Simulation summary

Within r2SCAN, HgCdTe2 (space group R3m, rhombohedral) is found to have a crystallographic density Dx of 6.68 g/cm³, a decomposition energy (negative if stable) of 4 meV per atom and a cohesive energy per atom of 1.90 eV atom⁻¹.

Within r2SCANh, CuTa3O8 (space group P21/c, monoclinic) is found to have a volume per atom of 12 Å3/atom.